Simulation summary

When substitutional Al on the Ge site (AlGe) (site 2 of 3) in Ge<sub>3</sub>O<sub>8</sub>Ti (Pmmm, no. 47) (1 in 9) is calculated with DFT-r2SCAN, the cell parameter a is 2.881 angstrom, the lattice parameter b is 6.298 angstrom, the cell length c is 6.346 angstrom, the mean dopant-site bond length (CN = 6) is 1.914 angstrom and the volume change per atom is -0.108 %. When HfO2 (Pca21) is calculated with DFT-r2SCAN, the cell parameter a is 5.247 angstrom, the lattice parameter b is 5.030 angstrom and the cell length c is 5.059 angstrom. We ran DFT-r2SCAN on substitutional Zr on the Hf site (ZrHf) in Au<sub>4</sub>HfMn (P4/mmm, no. 123) (1 in 4) and found that its cell parameter a is 3.493 angstrom, its cell length c is 8.730 angstrom, its mean dopant-site bond length (CN = 10) is 2.903 angstrom and its volume change per atom is 0.329 %. When MgO<sub>4</sub>V<sub>2</sub> (I4<sub>1</sub>/amd, no. 141) is calculated with DFT-r2SCAN (remark: not the ground state), the cell parameter a is 5.934 angstrom and the cell length c is 8.390 angstrom. When substitutional Li on the Cu site (LiCu) in CaCu<sub>6</sub>O<sub>8</sub> (Fm-3m, no. 225) (1 in 24) is calculated with DFT-r2SCAN, the cell parameter a is 9.149 angstrom, the mean dopant-site bond length (CN = 4) is 2.033 angstrom and the volume change per atom is 0.021 %. We ran DFT-PBEsol on substitutional Mg on the Bi site (Mg<sub>Bi</sub>) in tetragonal zircon BiO<sub>4</sub>V (1 in 6) and found that its cell parameter a is 7.203 angstrom, its cell length c is 6.352 angstrom, its mean dopant-site bond length (CN = 8) is 2.377 angstrom and its volume change per atom is -3.554 %. We ran DFT-HSE06 on BaO<sub>3</sub>PtSr (C2/m, no. 12) and found that its cell parameter a is 13.53 angstrom, its lattice parameter b is 4.004 angstrom, its cell length c is 7.529 angstrom, its volumetric mass density is 7.932 g cm⁻³, its mean NN distance is 2.204 angstrom and its angle between the a and c axes of the conventional cell is 106.1 °. We ran DFT-PBEsol on substitutional As on the In site (AsIn) in Cu3Au-type InNi<sub>3</sub> (1 in 8) and found that its cell parameter a is 3.664 angstrom, its mean dopant-site bond length (CN = 12) is 2.524 angstrom and its volume change per atom is -1.521 %.